Computed values

BeO in the wurtzite structure, stress-free, uniform polarization reversal through the layered hexagonal structure; DFT (LDA); ferroelectric polarization P$_s$ along c, half of the total reversal 2P_s: 126.5 μC/cm²